DFT results

SnSr2O4 (P21/c)
functional: HSE06 hybrid DFT
mean distance from the Sn site to its 4 nearest neighbours: 1.956 Å

SnSe2 (P21/c)
functional: HSE06+D3
mean distance from the Sn site to its 4 nearest neighbours: 2.542 Å

SnTe2 (P21/c)
functional: r²SCAN+D3(BJ)
mean distance from the Sn site to its 4 nearest neighbours: 2.782 Å

ordered SnS0.5Se1.5 (Cm)
functional: r²SCAN+D3(BJ)
mean distance from the Sn site to its 4 nearest neighbours: 2.518 Å

SnAlAgS4 (C2)
functional: HSE06 hybrid DFT
mean distance from the Sn site to its 4 nearest neighbours: 2.418 Å

SnPdCa (P21/c)
functional: DFT (PBEsol)
mean distance from the Sn site to its 4 nearest neighbours: 2.725 Å

ordered Sn0.875Si0.125 (Cm)
functional: r2SCAN meta-GGA
mean distance from the Sn site to its 4 nearest neighbours: 2.799 Å

SnCd5S5Se (Cm)
functional: r2SCAN meta-GGA
mean distance from the Sn site to its 4 nearest neighbours: 2.778 Å

SnMgS3 (C2/c)
functional: r2SCAN meta-GGA
mean distance from the Sn site to its 4 nearest neighbours: 2.408 Å

Cd3SnS4 (Pm)
functional: HSE06 hybrid DFT
mean distance from the Sn site to its 4 nearest neighbours: 2.767 Å

alpha-Sn2P2O7 (P21/c)
functional: r2SCAN meta-GGA
mean distance from the Sn site to its 4 nearest neighbours: 2.309 Å

SnInS3 (C2/m)
functional: r²SCAN+D3(BJ)
mean distance from the Sn site to its 4 nearest neighbours: 2.412 Å